VNi$_9$Sb$_2$ (P4/mmm) was studied in r²SCAN, where its mean net atomic charge of V from Bader analysis equals 1.16 e, its mean net atomic charge of Ni from Bader analysis equals -0.19 e and its mean net atomic charge of Sb from Bader analysis equals 0.26 e.

Within r²SCAN+U, AgNiF$_3$ (R-3c) is found to have a mean net atomic charge of Ag from Bader analysis of 0.80 e, a mean net atomic charge of Ni from Bader analysis of 1.50 e and a mean net atomic charge of F from Bader analysis of -0.77 e.

rock-salt CsI was studied in r²SCAN+rVV10, where its mean net atomic charge of Cs from Bader analysis equals 0.82 e and its mean net atomic charge of I from Bader analysis equals -0.82 e.

Within r²SCAN, La$_3$BeScS$_7$ (P6$_3$) is found to have a mean net atomic charge of La from Bader analysis of 1.95 e, a mean net atomic charge of Be from Bader analysis of 1.68 e, a mean net atomic charge of Sc from Bader analysis of 1.80 e and a mean net atomic charge of S from Bader analysis of -1.33 e.